Computed values

crystal	case	functional	remark	result
amorphous Al2O3 with 7.2×10¹⁴ OH/cm²	reaction O-H* + GaCl3 → O-GaCl2* + HCl at a full inhibitor layer of (dimethylamino)trimethylsilane (bound by SiMe3(NMe2) + H* → SiC3H9* + C2H7N; 2.7 per nm²), 1.11 nm² supercell	r2SCAN+rVV10	one patch of a glass that a learned potential made; the slab has a lower form	qB(reacting O, TS) from Bader charge analysis -1.50 e; qB(reacting H, TS) from Bader charge analysis 0.52 e; qB(reacting Ga, TS) from Bader charge analysis 1.79 e; qB(reacting Cl, TS) from Bader charge analysis -0.62 e
amorphous SiO2 with 4.1×10¹⁴ OH/cm²	reaction CoCp(CO)2 → Co(C5H5)(CO)* + CO (CoCp(CO)2 = dicarbonyl(cyclopentadienyl)cobalt), 1.45 nm² supercell	r2SCAN+rVV10	one patch of a glass that a learned potential made; the slab has a lower form	qB(reacting O, TS) from Bader charge analysis -1.47 e; qB(reacting Co, TS) from Bader charge analysis 0.80 e; qB(reacting C, TS) from Bader charge analysis 1.11 e
amorphous TiO2 with 4.1×10¹⁴ OH/cm²	reaction O-H* + Hf(MeCp)2Me2 → O-Hf(MeCp)2Me* + CH4 (Hf(MeCp)2Me2 = dimethylbis(methylcyclopentadienyl)hafnium), 1.46 nm² supercell	r2SCAN+rVV10	one patch of a glass that a learned potential made	qB(reacting O, TS) from Bader charge analysis -1.08 e; qB(reacting H, TS) from Bader charge analysis 0.44 e; qB(reacting Hf, TS) from Bader charge analysis 2.17 e; qB(reacting C, TS) from Bader charge analysis -0.46 e
amorphous HfO2 with 6.7×10¹⁴ OH/cm²	reaction O-H* + Hf(MeCp)2Me(OMe) → O-Hf(MeCp)2(OMe)* + CH4 (Hf(MeCp)2Me(OMe) = methoxo(methyl)bis(methylcyclopentadienyl)hafnium) at a full inhibitor layer of (dimethylamino)trimethylsilane (bound by SiMe3(NMe2) + H* → SiC3H9* + C2H7N; 2.5 per nm²), less one molecule per cell,, 1.19 nm² supercell	r2SCAN+rVV10	a spectator ligand has slipped on or left its metal; an unconfirmed saddle; one patch of a glass that a learned potential made	qB(reacting O, TS) from Bader charge analysis -1.29 e; qB(reacting H, TS) from Bader charge analysis 0.46 e; qB(reacting Hf, TS) from Bader charge analysis 2.42 e; qB(reacting C, TS) from Bader charge analysis -0.46 e
clean molybdenum (110) surface	reaction MoO2Cl2 → MoOCl2* + O* at a full inhibitor layer of CF3COOH (bound by CF3COOH → C2OF3* + O* + ½ H2; 3.9 per nm²), 1.54 nm² supercell	r2SCAN+rVV10	its electronic state is in doubt	qB(reacting O, TS) from Bader charge analysis -1.05 e
disordered RuO2 layer on Ru(0001), with 3.8 OH per nm² (a model of ruthenium's native oxide)	reaction O-H* + Ru(tmm)(CO)3 → O-Ru(CO)3(tmm·H)* (Ru(tmm)(CO)3 = tricarbonyl(trimethylenemethane)ruthenium) at a full inhibitor layer of acetic acid (bound by AcOH + OH* → C2H3O2* + H2O; 3.8 per nm²), less one molecule per cell,, 1.57 nm² cell	r2SCAN+rVV10	one patch of a glass that a learned potential made; other bonds change too; the reference layer relaxed to a lower form	qB(reacting O, TS) from Bader charge analysis -0.96 e; qB(reacting H, TS) from Bader charge analysis 0.31 e; qB(reacting Ru, TS) from Bader charge analysis 0.96 e; qB(reacting C, TS) from Bader charge analysis -0.25 e
hydroxylated rutile SnO2(110) (4.7 terminal OH nm⁻², 4.7 bridging OH nm⁻²)	reaction O-H* + Sn(NMe2)4 → O-Sn(NMe2)3* + HNMe2 (first ligand exchange), 1.29 nm² surface cell	r2SCAN+rVV10	sensitive to the slab's thickness	net charge of the reacting O atom from Bader analysis of the transition state -1.29 e; net charge of the reacting H atom from Bader analysis of the transition state 0.62 e; net charge of the reacting Sn atom from Bader analysis of the transition state 2.13 e; net charge of the reacting N atom from Bader analysis of the transition state -1.19 e
Cu2O(100) with bridging OH at an areal density of 5.6/nm², standing in for copper's native oxide	reaction Mo(MeCp)(CO)2(NO) → Mo(MeCp)(CO)(NO)* + CO (Mo(MeCp)(CO)2(NO) = dicarbonyl(methylcyclopentadienyl)(nitrosyl)molybdenum), 1.43 nm² supercell	r2SCAN+rVV10	-	qB(reacting O, TS) from Bader charge analysis -1.19 e; qB(reacting Mo, TS) from Bader charge analysis 1.59 e; qB(reacting C, TS) from Bader charge analysis 0.88 e